1. InGaZnO₄ (indium gallium zinc oxide) (space group P2/m), Zn-on-Ga antisite, Ga and Zn ordered in rows, charge -1, atom: Zn with 5 O at 1.98 to 2.33 Å, part of the defect: PBEsol ΔSCF on r2SCAN geometries (remark: such values missed their lab check, which had only other elements) core-level Zn 2p binding-energy shift (relative to the perfect crystal) -0.56 eV